Computed values

At the LAK on r²SCAN geometries level, a Zn atom (bonded to 4 O; 3.92 Å from the defect) at interstitial H (charge -1; as H on metal; nearest metals Zn at 1.7 Å, Zn at 1.7 Å, Zn at 2.5 Å, Zn at 2.7 Å and Zn at 2.8 Å) in amorphous In-Zn-O with In:Zn = 1:3 (remark: such values missed their lab check; a learned potential made the glass; usually not the lowest form at this charge) shows a quadrupole coupling C_Q of ⁶⁷Zn of 15.3 MHz.